Computed values

According to transition-state theory on RPBE//r2SCAN+rVV10, the etch step (*N)2SiF2 + HF(g) → (*N)SiF3 + *NH (HF breaking the Si-N back bond, with a neighbouring group of the surface as the proton's relay; once the site has reacted with 1 HF) on a-Si$_3$N$_4$ with 4.3 NH$_2$/nm² and 4.3 NH/nm² (cleavage of the 1.73 Å bond of the Si initially coordinated by F at 1.59 and 1.61 Å and N at 1.73 and 1.75 Å, cell area 1.16 nm²) (remark: r2SCAN+rVV10 missed its lab check on barriers; a proton is already shared or passed in the adsorbed state; its edge-sharing tetrahedra may be unusually reactive; one patch of a glass that a learned potential made; one site of one small amorphous model; the surface is metastable, as it has a lower form) has a log10 of the rate constant in s⁻¹ for passage from the adsorbed state through the TS at 25 °C of -24.0, a log10 of the rate constant in s⁻¹ for passage from the adsorbed state through the TS at 250 °C of -8.2 and a log10 of the rate constant in s⁻¹ for passage from the adsorbed state through the TS at 600 °C of 0.2.